Simulation summary

* MnCu4Zn5 in P4/mmm: rSCAN density of states within about 0.2 eV of the Fermi level 0.345 states/eV per atom, spin polarisation near the Fermi level -13.55 %, largest spin moment on one atom 3.340 μB
* Cd2SeTe in Pmmn: BLYP density of states within about 0.2 eV of the Fermi level 0.327 states/eV per atom
* MnPtSn in F-43m, with the lattice vectors of UPtSn: r2SCAN meta-GGA density of states within about 0.2 eV of the Fermi level 0.605 states/eV per atom, mean Fermi velocity 6.687 10⁵ m/s, spin polarisation near the Fermi level -20.95 %, shear modulus (Hill average) 21.99 GPa, Young's modulus (Hill average) 53.30 GPa, elastic constant C11 57.50 GPa
* La2Ni2SnSiAs2 in P4mm: WC density of states within about 0.2 eV of the Fermi level 0.605 states/eV per atom
* NbPt in Pmma, under +4.5% shear between [001] and [100]: r2SCAN meta-GGA density of states within about 0.2 eV of the Fermi level 0.825 states/eV per atom, mean Fermi velocity 4.072 10⁵ m/s, energy relative to the unstrained cell 10.84 meV/atom, shear stress 4.733 GPa
* ScAuCd in P4/mmm: TM density of states within about 0.2 eV of the Fermi level 0.492 states/eV per atom
* HfTiSb in P-62m: TASK density of states within about 0.2 eV of the Fermi level 1.129 states/eV per atom
* Ta4VTi5 in P4/mmm: BEEF-vdW density of states within about 0.2 eV of the Fermi level 1.984 states/eV per atom
* UPTe in P4/nmm: N12 density of states within about 0.2 eV of the Fermi level 2.388 states/eV per atom, spin polarisation near the Fermi level 78.41 %, elastic constant C11 87.52 GPa, elastic constant C12 99.92 GPa, elastic constant C13 67.15 GPa, elastic constant C33 88.12 GPa
* BaIn6Si2 in P4/mmm: AM05 density of states within about 0.2 eV of the Fermi level 0.501 states/eV per atom
* Co4PtCu in Pmm2: HSE06 hybrid DFT density of states within about 0.2 eV of the Fermi level 0.274 states/eV per atom, spin polarisation near the Fermi level -12.44 %, largest spin moment on one atom 2.336 μB
* CaLaAg in I4mm, with the lattice vectors of CaLaZn: GGA-PBEsol density of states within about 0.2 eV of the Fermi level 1.251 states/eV per atom, mean Fermi velocity 2.924 10⁵ m/s, shear modulus (Hill average) 17.71 GPa, Young's modulus (Hill average) 45.83 GPa, elastic constant C11 55.23 GPa, elastic constant C12 25.86 GPa
* UCoGa in P-62m, (0001) in-plane biaxial strain of +1.6%: optB88-vdW+SOC density of states within about 0.2 eV of the Fermi level 1.506 states/eV per atom, largest spin moment on one atom 1.084 μB, largest orbital moment on one atom, in size 1.104 μB
* W2B in I4/mcm: rev-vdW-DF2 density of states within about 0.2 eV of the Fermi level 0.578 states/eV per atom
* LaAuSTe in R-3m: r²SCAN+D3(BJ) density of states within about 0.2 eV of the Fermi level 0.023 states/eV per atom
* BaZnSi in P63/mmc: r2SCAN meta-GGA density of states within about 0.2 eV of the Fermi level 0.244 states/eV per atom
* HfTa5Si4 in P4/m: WC density of states within about 0.2 eV of the Fermi level 0.511 states/eV per atom
* Hg2ZnTe3 in Immm: AM05 density of states within about 0.2 eV of the Fermi level 0.557 states/eV per atom
* AgMnS2 in P63/mmc: DFT-LDA density of states within about 0.2 eV of the Fermi level 0.394 states/eV per atom, spin polarisation near the Fermi level -57.16 %, largest spin moment on one atom 1.944 μB
* Ti2Sn in P63/mmc, +2.4% biaxial strain in the (10-10) plane: N12 density of states within about 0.2 eV of the Fermi level 0.728 states/eV per atom, energy relative to the unstrained cell 14.47 meV/atom, mean in-plane stress, positive in tension 5.524 GPa
* CoNi4Pd3 in Cmmm: DFT-LDA density of states within about 0.2 eV of the Fermi level 1.309 states/eV per atom, spin polarisation near the Fermi level -68.20 %, largest spin moment on one atom 1.888 μB
* ZrMoCN in R3m: WC density of states within about 0.2 eV of the Fermi level 0.384 states/eV per atom, mean Fermi velocity 4.890 10⁵ m/s
* Al5N3PAs in Imm2, ε_biax = +1% in the (010) plane, all other strains zero: OFR2 density of states within about 0.2 eV of the Fermi level 0.034 states/eV per atom
* PtNi2Ge4 in R-3m, ε_biax = +2.4% in the (0001) plane, all other strains zero: GGA-PBEsol density of states within about 0.2 eV of the Fermi level 0.361 states/eV per atom, energy relative to the unstrained cell 15.96 meV/atom, mean in-plane stress, positive in tension 6.784 GPa